formula; space group; theory; remark; heat of formation [eV atom⁻¹]
C2Ca3Hf3Pb2; No. 115; SCAN; doubtful: it includes the strain energy of another functional's geometry; -0.35
Ni4Pt3RuSi8; No. 6; LDA; doubtful: it includes the strain energy of another functional's geometry; -0.64
CoIr7Ti4; No. 12; BLYP; doubtful: it includes the strain energy of another functional's geometry; -0.38
AlIn4Sb5; No. 160; rSCAN; doubtful: it includes the strain energy of another functional's geometry; -0.23
In3AsSb2; Imm2; PBE; -; -0.16
AgO6Ti2Y; No. 121; LDA; -; -3.00
ReS5Se3Ti3; No. 156; PET-OMat-S (machine-learned potential); doubtful: it includes the strain energy of another functional's geometry; -0.84
HfN2Ti; No. 123; LDA; -; -2.16
AuNaTe; No. 129; PBE; -; -0.43
Cl5Mg4P; No. 189; PET-OMAD-S (machine-learned potential); -; -1.48
MgZnIn4O8; F-43m; PBE; -; -1.69
Mg2CdZnO4; Pm; AM05; -; -1.91